First-principles data

r²SCAN+rVV10 predicts that the reaction AlCl3(g) → AlCl2* + Cl* (dissociative adsorption; AlCl2 goes to the N atom and Cl to the In atom) at two top atoms that face each other across a trough (bare In and bare N) on InN(10-10) clean surface (1.61 nm² slab cell) has a product-state bond length of the newly formed Al–N bond of 1.91 Å and a product-state bond length of the newly formed Cl–In bond of 2.66 Å.